Si: silicon with 3 Ag and 1 H added, structure bf282e
functional: DFT (r2SCAN)
ΔE vs. initial structure: -2.35 eV

CdGa4Te8 (space group No. 111)
functional: DFT (r2SCAN)
theoretical density: 5.32 g/cm³
energy relative to competing phases: 81 meV per atom
atomisation energy per atom: 2.68 eV/atom
density of states at the Fermi level: 0.46 per eV per atom

KInO2 (space group No. 166)
functional: hybrid DFT (HSE06)
calculated Eg (direct): 3.87 eV

Ba2AlGe (space group No. 59)
functional: r²SCAN+rVV10
E_form: -0.5 eV/atom

Y2Te3 (space group No. 12)
functional: DD-r²SCANH with spin-orbit coupling
calculated bandgap energy: 1.2 eV

Cs3Cu8Se6 (space group No. 12)
functional: DFT (PBE)
calculated bandgap energy: 0.0 eV

Li3Sr4PdP2 (space group No. 160)
functional: DFT (r2SCAN)
largest atom-resolved magnetic moment: 0.06 Bohr magnetons
magnetization: 0.03 T
unsigned degree of spin polarisation at EF: 5 %

Cu2O containing 10^15 Mg atoms/cm³, grown at 600 °C and anion richness 1 (0 = anion-poor, 1 = anion-rich)
functional: VASP (PBEsol with hybrid band edges)
acceptor ionization energy: 0.145 eV
compensating charge density (log10 of the value in cm⁻³): 18.15